DFT-HSE06 predicts that Na3PO4·3H2O [#146] has a computed smallest valence-to-conduction band separation at the same k-point of 6.78 eV and a computed E_gap with SO coupling of 6.59 eV. DFT-HSE06 gives Ra2CdAs2 [#36] a computed smallest valence-to-conduction band separation at the same k-point of 0.73 eV, a computed E_gap with SO coupling of 0.65 eV and a computed smallest same-k valence-to-conduction gap with SOC of 0.65 eV. DFT-HSE06 gives Ba3UTe7 [Imm2] a computed smallest valence-to-conduction band separation at the same k-point of 0.65 eV. DFT-HSE06 gives Cs3CeY2S6 [#12] a computed smallest valence-to-conduction band separation at the same k-point of 2.78 eV.